First-principles data

| Compound | Symmetry | Functional | Result |
|---|---|---|---|
| Sr2Ni3RhAs4 | P-4m2 | r²SCAN | ⟨V_Bader⟩(Sr) 16.9 Å³; ⟨V_Bader⟩(Ni) 13.9 Å³; ⟨V_Bader⟩(Rh) 19.1 Å³; ⟨V_Bader⟩(As) 20.3 Å³ |
| CaF8SrZn2 | I-4, no. 82 | r²SCAN | ⟨V_Bader⟩(Sr) 15.6 Å³; ⟨V_Bader⟩(Ca) 11.4 Å³; ⟨V_Bader⟩(Zn) 10.0 Å³; ⟨V_Bader⟩(F) 14.4 Å³ |
| B4HfTa5 | P4/m, no. 83 | r²SCAN | ⟨V_Bader⟩(Hf) 13.2 Å³; ⟨V_Bader⟩(Ta) 14.1 Å³; ⟨V_Bader⟩(B) 11.2 Å³ |
| CHfNi | P-62m, no. 189 | r²SCAN | ⟨V_Bader⟩(Hf) 11.3 Å³; ⟨V_Bader⟩(Ni) 10.9 Å³; ⟨V_Bader⟩(C) 11.2 Å³ |
| Ag2Al5Ga5 | C2/m, no. 12 | r²SCAN | ⟨V_Bader⟩(Ag) 22.0 Å³; ⟨V_Bader⟩(Ga) 19.8 Å³; ⟨V_Bader⟩(Al) 13.7 Å³ |
| KBiTe2O8 | C2/c | r²SCAN | ⟨V_Bader⟩(K) 19.3 Å³; ⟨V_Bader⟩(Bi) 17.6 Å³; ⟨V_Bader⟩(Te) 8.8 Å³; ⟨V_Bader⟩(O) 14.2 Å³ |
| Al2Br8Cd | C2/m, no. 12 | r2SCAN+rVV10 | ⟨V_Bader⟩(Cd) 17.1 Å³; ⟨V_Bader⟩(Al) 5.4 Å³; ⟨V_Bader⟩(Br) 39.3 Å³ |
| Ca2CsF7Rb2 | I4/mmm, no. 139 | r²SCAN | ⟨V_Bader⟩(Cs) 32.3 Å³; ⟨V_Bader⟩(Rb) 27.0 Å³; ⟨V_Bader⟩(Ca) 11.3 Å³; ⟨V_Bader⟩(F) 16.9 Å³ |
| AgMnSe4Zn2 | I-42m, no. 121 | r²SCAN | ⟨V_Bader⟩(Ag) 22.8 Å³; ⟨V_Bader⟩(Zn) 14.7 Å³; ⟨V_Bader⟩(Mn) 14.7 Å³; ⟨V_Bader⟩(Se) 31.0 Å³ |
| Y3RhIn2Al3 | P-62m | r²SCAN | ⟨V_Bader⟩(Y) 16.6 Å³; ⟨V_Bader⟩(Rh) 31.9 Å³; ⟨V_Bader⟩(In) 33.3 Å³; ⟨V_Bader⟩(Al) 15.9 Å³ |
| Al11FeSr | C2/m, no. 12 | r²SCAN | ⟨V_Bader⟩(Sr) 17.9 Å³; ⟨V_Bader⟩(Fe) 21.2 Å³; ⟨V_Bader⟩(Al) 16.7 Å³ |
| NbSiY | P4/nmm, no. 129 | r²SCAN | ⟨V_Bader⟩(Y) 17.4 Å³; ⟨V_Bader⟩(Nb) 17.5 Å³; ⟨V_Bader⟩(Si) 27.7 Å³ |